Computed values

| Crystal | Case | Functional | Remark | Result |
|---|---|---|---|---|
| p(2×2)-O/Ir(111) (0.25 ML, fcc hollow) | Si atom (in C4H12N2Si; bonded to 2 N, and to O and Ir of the surface) of reacted SiH2(NMe2)2 (split into C4H12N2Si (on Ir and O), H (on O) and H (on Ir)), coverage 0.98 per nm² | RPBE ΔSCF on r²SCAN+rVV10 geometries | not checked against measurements; other products may be lower | core-level Si 2p3/2 binding-energy shift (relative to Si bonded to 2 H and 2 N in gaseous SiH2(NMe2)2, after adding the adsorbate-free surface's work function) 0.03 eV |
| dimerized Ge(100) (2×1) fully covered by OH/H pairs, one per dimer, with the OH groups in line along one side of the row | Si atom (in C4H13N2Si; bonded to H and 2 N, and to O of the surface) of the adsorbed product of the step O-H* + SiH(NMe2)3 → O-SiH(NMe2)2* + HNMe2, coverage 0.78 per nm² | HSE06 ΔSCF on r²SCAN+rVV10 geometries | not checked against measurements; the product may have lower forms | Si 2p3/2 binding energy shift referenced to Si bonded to H and 3 N in gaseous SiH(NMe2)3 -0.43 eV |
| dimerized Si(100) (2×1) fully covered by NH2/H pairs, one per dimer, with the NH2 groups in line along one side of the row | Si atom (bonded to 3 Cl and Si) of intact adsorbed Si2Cl6, coverage 0.85 per nm² | PBEsol ΔSCF on r²SCAN+rVV10 geometries | not checked against measurements | Si 2p3/2 binding energy minus that of Si bonded to 3 Cl and Si in gaseous Si2Cl6 -2.84 eV |
| fluorinated wurtzite ZnO(10-10) with 11.9 F per nm² | Si atom (in ClH2Si; bonded to 2 H and Cl, and to F of the surface) of reacted SiH2Cl2 (split into ClFH2Si (with F from the slab, with no bond to the surface) and Cl (on Zn)), coverage 0.75 per nm² | HSE06 ΔSCF on r²SCAN+rVV10 geometries | not checked against measurements; the surface is metastable, as it has a lower form; other products may be lower | chemical shift of the silicon 2p3/2 binding energy relative to Si with 2 H and 2 Cl neighbours in SiH2Cl2 vapour 0.16 eV |
| ZrO2(-111) (monoclinic, hydroxylated, bridging OH at 4.5 nm⁻²) | Si atom (bonded to H and 3 N) of intact adsorbed SiH(NMe2)3, coverage 0.75 per nm² | r²SCAN ΔSCF on r²SCAN+rVV10 geometries | not checked against measurements; a bond of the surface opens | Si 2p3/2 binding energy shift referenced to Si bonded to H and 3 N in gaseous SiH(NMe2)3 0.27 eV; initial-state part of the Si 2p3/2 shift (relative to Si bonded to H and 3 N in gaseous SiH(NMe2)3) 1.43 eV; final-state (screening) part of the Si 2p3/2 shift (relative to Si bonded to H and 3 N in gaseous SiH(NMe2)3) -1.16 eV |
| bare AlN(10-10) | Si atom (in Cl3Si; bonded to 3 Cl, and to Al of the surface) of the adsorbed product of the step Si2Cl6 → SiCl3* + SiCl3* (SiCl3 = trichlorosilyl), coverage 1.08 per nm² | PBEsol ΔSCF on r²SCAN+rVV10 geometries | not checked against measurements; the product may have lower forms | Si 2p3/2 binding energy minus that of Si bonded to 3 Cl and Si in gaseous Si2Cl6 -1.91 eV |
| clean p(2×2)-reconstructed Si0.5Ge0.5(100) surface with asymmetric dimers | Si atom (bonded to 2 N and 2 C) of intact adsorbed SiMe2(NMe2)2, coverage 0.82 per nm² | HSE06 ΔSCF on r²SCAN+rVV10 geometries | not checked against measurements; one random arrangement of the alloy; at best metastable, as a reacted form is lower | Si 2p3/2 core-level shift (CLS) referenced to Si with 2 N and 2 C bonded neighbours in an isolated SiMe2(NMe2)2 molecule 0.83 eV |
| clean NiSi(010) surface (indexed in Pnma with b as the shortest axis) | Si atom (in C3H9Si; bonded to 3 C, and to Si of the surface) of reacted SiMe3(NHSiMe3) (split into C3H9Si (on Si) and C3H10NSi (on Si)), coverage 0.44 per nm² | PBEsol ΔSCF on r²SCAN+rVV10 geometries | not checked against measurements; the thin slab distorts; the surface is metastable, as it has a lower form; other products may be lower | core-level Si 2p3/2 binding-energy shift (relative to Si bonded to N and 3 C in gaseous SiMe3(NHSiMe3), after adding the adsorbate-free surface's work function) -1.51 eV |
| (2×1)-reconstructed bare diamond(100) surface with unbuckled dimers | Si atom (in C2H6ClSi; bonded to 2 C and Cl, and to C of the surface) of reacted SiMe3Cl (split into C2H6ClSi (on C) and CH3 (on C)), coverage 0.99 per nm² | HSE06 ΔSCF on r²SCAN+rVV10 geometries | not checked against measurements; other products may be lower | Si 2p3/2 core-electron binding energy shift (ΔCEBE) from the Si site with 3 C and one Cl as bonded neighbours in an isolated SiMe3Cl molecule -0.24 eV |
| uncovered (111) face of copper | Si atom (bonded to 3 O and C) of intact adsorbed (3-aminopropyl)triethoxysilane, coverage 0.67 per nm² | r²SCAN ΔSCF on r²SCAN+rVV10 geometries | not checked against measurements; the hole is probably overscreened in this small cell | core-level Si 2p3/2 binding-energy shift (relative to Si bonded to 3 O and C in gaseous APTES, after adding the adsorbate-free surface's work function) -0.05 eV; final-state (screening) part of the Si 2p3/2 shift (relative to Si bonded to 3 O and C in gaseous APTES, after adding the adsorbate-free surface's work function) -1.34 eV |
| clean (001) face of TiSi2 in the C54 structure | Si atom (bonded to 2 H and 2 N, and to Si and 2 Ti of the surface) of intact adsorbed SiH2(NHtBu)2, coverage 0.64 per nm² | PBEsol ΔSCF on r²SCAN+rVV10 geometries | not checked against measurements; the thin slab distorts; the surface is metastable, as it has a lower form; at best metastable, as a reacted form is lower | core-level Si 2p3/2 binding-energy shift (relative to Si bonded to 2 H and 2 N in gaseous SiH2(NHtBu)2, after adding the adsorbate-free surface's work function) -1.13 eV |
| clean GaN(10-10) | Si atom (in C2H7Si; bonded to H and 2 C, and to N of the surface) of reacted SiHMe3 (split into C2H7Si (on N) and CH3 (on Ga)), coverage 1.01 per nm² | HSE06 ΔSCF on r²SCAN+rVV10 geometries | not checked against measurements; other products may be lower | core-level Si 2p3/2 binding-energy shift (relative to Si bonded to H and 3 C in gaseous SiHMe3) 0.12 eV |
| uncovered (110) face of tungsten | Si atom (in Cl3Si; bonded to 3 Cl, and to 3 W of the surface) of the adsorbed product of the step SiCl4 → SiCl3* + Cl*, coverage 0.88 per nm² | PBEsol ΔSCF on r²SCAN+rVV10 geometries | not checked against measurements; the product may have lower forms | XPS chemical shift of Si 2p3/2 vs. Si bonded to 4 Cl in SiCl4(g) (adsorbate-free surface work function added) -3.77 eV |
| Ru(0001)-(1×1)-H with H in all fcc hollows | Si atom (in a molecule with no bond to the surface; bonded to N and 3 C) of intact adsorbed trimethyl(pyrrolidino)silane, coverage 0.99 per nm² | PBEsol ΔSCF on r²SCAN+rVV10 geometries | not checked against measurements; the hole is probably overscreened in this small cell | core-level Si 2p3/2 binding-energy shift (relative to Si bonded to N and 3 C in gaseous SiMe3(NC4H8), after adding the adsorbate-free surface's work function) -0.58 eV |
| bare Cu2O(111) | Si atom (in SiH3; bonded to 3 H, and to O and 2 Cu of the surface) of reacted Si2H6 (split into SiH3 (on Cu and O) and SiH3 (on Cu)), coverage 0.81 per nm² | r²SCAN ΔSCF on r²SCAN+rVV10 geometries | not checked against measurements; another termination may be more stable; the surface is metastable, as it has a lower form; includes a rearrangement of the slab; other products may be lower | Si 2p3/2 binding energy minus that of Si bonded to 3 H and Si in gaseous Si2H6 0.08 eV; Si 2p3/2 chemical shift in the initial-state approximation, referenced to silicon bonded to 3 H and one Si in the free Si2H6 molecule 2.13 eV; Si 2p3/2 BE shift due to final-state effects (ref. Si bound to 3 H and Si in Si2H6 vapour) -2.05 eV |
| hydroxylated anatase TiO2(001), with 4.7 terminal OH per nm² | Si atom (in C7H18NSi, which has no bond to the surface; bonded to N and 3 C) of reacted trimethyl(pyrrolidino)silane (turned into C7H18NSi (with H from the slab, with no bond to the surface)), coverage 0.78 per nm² | r²SCAN ΔSCF on r²SCAN+rVV10 geometries | not checked against measurements; the real surface's full reconstruction is left out; other products may be lower | core-level Si 2p3/2 binding-energy shift (relative to Si bonded to N and 3 C in gaseous SiMe3(NC4H8)) 1.59 eV; initial-state part of the Si 2p3/2 shift (relative to Si bonded to N and 3 C in gaseous SiMe3(NC4H8)) 2.45 eV; final-state (screening) part of the Si 2p3/2 shift (relative to Si bonded to N and 3 C in gaseous SiMe3(NC4H8)) -0.86 eV |
| bare cubic TaN(100), distorted | Si atom (bonded to 3 H and N, and to N of the surface) of intact adsorbed trisilylamine, coverage 0.65 per nm² | r²SCAN ΔSCF on r²SCAN+rVV10 geometries | not checked against measurements; the thin slab distorts; the surface is metastable, as it has a lower form; the slab is probably too thin, so it may be 0.4 eV off; at best metastable, as a reacted form is lower; a bond of the surface opens | ΔBE(Si 2p3/2) vs. Si bonded to 3 H and N in SiH3(NSi2H6)(g) (adsorbate-free surface work function added) -1.92 eV; initial-state part of the Si 2p3/2 shift (relative to Si bonded to 3 H and N in gaseous SiH3(NSi2H6), after adding the adsorbate-free surface's work function) 0.82 eV; final-state (screening) part of the Si 2p3/2 shift (relative to Si bonded to 3 H and N in gaseous SiH3(NSi2H6), after adding the adsorbate-free surface's work function) -2.74 eV |
| uncovered (111) face of rhodium | Si atom (bonded to 4 Br) of intact adsorbed SiBr4, coverage 1.01 per nm² | PBEsol ΔSCF on r²SCAN+rVV10 geometries | not checked against measurements; at best metastable, as a reacted form is lower | XPS chemical shift of Si 2p3/2 vs. Si bonded to 4 Br in SiBr4(g) (adsorbate-free surface work function added) -2.16 eV |
| am-HfO2 with a surface F concentration of 6.7 at./nm² | Si atom (bonded to 3 H and Si; one of 2 alike) of intact adsorbed Si2H6, coverage 0.84 per nm² | r²SCAN ΔSCF on r²SCAN+rVV10 geometries | not checked against measurements; one small patch, and a learned potential made the glass; the surface is metastable, as it has a lower form | Si 2p3/2 binding energy minus that of Si bonded to 3 H and Si in gaseous Si2H6 0.08 eV; Si 2p3/2 chemical shift in the initial-state approximation, referenced to silicon bonded to 3 H and one Si in the free Si2H6 molecule 1.31 eV; Si 2p3/2 BE shift due to final-state effects (ref. Si bound to 3 H and Si in Si2H6 vapour) -1.23 eV |
| hydroxyl-covered (0001) face of alpha-Al2O3 bearing 15.3 bridged OH groups per square nanometre | Si atom (in a molecule with no bond to the surface; bonded to N and 3 C) of intact adsorbed SiMe3(NMe2), coverage 0.73 per nm² | PBEsol ΔSCF on r²SCAN+rVV10 geometries | not checked against measurements | binding-energy shift ΔE_B of the Si 2p3/2 level from that of Si bound to N and 3 C in gaseous (CH3)3SiN(CH3)2 -0.62 eV |
| TMS-functionalized α-cristobalite SiO2(101) with 2.4 O-TMS and 2.4 OH per nm² | Si atom (in SiH2; bonded to 2 H, and to C and Si of the surface) of reacted SiH2 (turned into CH5Si (with CH3 from the slab, on Si)), coverage 0.61 per nm² | HSE06 ΔSCF on r²SCAN+rVV10 geometries | not checked against measurements; one of several forms of this termination; other products may be lower | Si 2p3/2 core-level shift with respect to Si bound to 2 H atoms in gaseous SiH2 -3.51 eV |
| (0001) surface of β-Si3N4 with NH2 and NH coverages of 6.0 and 6.0 nm⁻² | Si atom (in a molecule with no bond to the surface; bonded to 3 O and C) of intact adsorbed Si(nPr)(OMe)3, coverage 0.67 per nm² | r²SCAN ΔSCF on r²SCAN+rVV10 geometries | not checked against measurements | core-level Si 2p3/2 binding-energy shift (relative to Si bonded to 3 O and C in gaseous Si(nPr)(OMe)3) -0.48 eV; initial-state part of the Si 2p3/2 shift (relative to Si bonded to 3 O and C in gaseous Si(nPr)(OMe)3) 0.31 eV; final-state (screening) part of the Si 2p3/2 shift (relative to Si bonded to 3 O and C in gaseous Si(nPr)(OMe)3) -0.79 eV |